Simulation summary

With vdW-DF-C09, we obtain for a (100)-oriented HfPt2Si2 surface [I4/mmm] (thickness t = 7.9 Å) a work function Φ of 4.69 eV.
With r²SCAN, we obtain for the (110) surface of ZrVAg [P4/nmm] (8.6 Å film) a specific surface energy of 1.74 J/m².
With optB86b-vdW, we obtain for BaRh3Ge2 [P6/mmm] a D(E) averaged from about 0.4 eV below to about 0.4 eV above E_F of 0.363 states/eV per atom.
With r²SCAN, we obtain for Ti3AlO [Cmcm] a unit cell dimension a of 3.021 Å, a b-axis length of 10.68 Å, a unit-cell parameter c of 8.493 Å, a density ρ of 4.523 g/cm³, an average distance from each atom to its closest neighbor of 2.209 Å and a min. internuclear distance of 2.071 Å.
Calculations on YAuCuIn [F-43m] with PET-MAD-S 1.6 (machine-learned potential) (remark: without LO-TO splitting) yield a maximum zone-center phonon frequency (no LO-TO splitting) of 158 cm^-1.
Calculations on Mn_{Nb} in Ta2NbRu3 [P4/mmm] (1 of 4 replaced) with r²SCAN yield a unit cell dimension a of 3.060 Å, a unit-cell parameter c of 10.03 Å, an average bond length at the dopant site (14 nearest neighbors) of 2.917 Å and a change in cell volume per atom of -1.772 %.
With HSE12s, we obtain for the (110) surface of CoFe [Pm-3m] (4.0 Å film) (remark: doubtful) a work function Φ of 4.67 eV.
With WC, we obtain for Pt5Cu [C2/m] (remark: doubtful: it includes the strain energy of another functional's geometry) a formation energy per atom of -0.05 eV atom⁻¹.